formula, system, theory, remark, mean nearest-neighbor distance of Mg [Å], displacement of Mg from the lattice site [Å], mean nearest-neighbor distance of the replaced atom in the undoped host [Å]
F-43m AlSb with [Mg_Al] = 1.1×10²¹ cm⁻³ (6.25% of Al sites), "neutral dopant in a periodic supercell, lattice parameters fixed at undoped r2SCAN+rVV10 values, -43m site symmetry", r2SCAN meta-GGA, not checked against measurements, 2.749, 0.00, 2.667